{"formula": "Zr₂SrBaO₆", "sg": "P4/mmm, #123", "xc": "revPBE", "computed smallest direct gap [eV]": 3.583}
{"formula": "FePTe₃", "case": "atomically thin sheet, uniaxially strained in-plane by +4%, normal to a shortest lattice vector", "xc": "LDA", "remark": "doubtful: the gap is so narrow that the bands may be crossed or inverted", "computed smallest direct gap [eV]": 0.230}